First-principles data

HISS run on interstitial H in amorphous In-Si oxide (In:Si = 5:1), 155-atom sample no. 6, Fermi level at the conduction band minimum, against ½H2 (remark: a learned potential made the glass; not checked against measurements) finished: site-minimum formation energy, charge +1 = -1.29 eV, ΔEf(q = -1) at the lowest-energy site, with q = -1 limited to the hydride = 0.24 eV